{"compound": "L12 Fe3Ni", "system": "-2.4% equibiaxial strain in (111)", "method": "PBEsol", "DOS within ~0.2 eV of EF [states/eV per atom]": 1.494, "spin polarisation near the Fermi level [%]": 28.82, "largest single-site spin moment (m_max) [μ_B]": 1.635, "mean biaxial stress (tension positive) [GPa]": -11.77}
{"compound": "wurtzite GaN", "method": "r2SCAN", "min. optical phonon freq. at Γ (imag. as negative) [cm^-1]": 142.5, "direction-averaged optical dielectric constant": 5.422, "measured": "electronic permittivity 5.2"}
{"compound": "ferroelectric LiNbO3", "system": "+1.6% equibiaxial strain in (10-10)", "method": "PBEsol", "theoretical bandgap [eV]": 3.36, "measured": "unstrained LiNbO3 (R3c): band gap 4.0 eV (approximate)"}
{"compound": "gold fluoride (AuF)", "space_group": "Fm-3m, cubic", "method": "PET-OMAD-S (machine-learned potential)", "mean atomic volume [A^3/atom]": 15.1}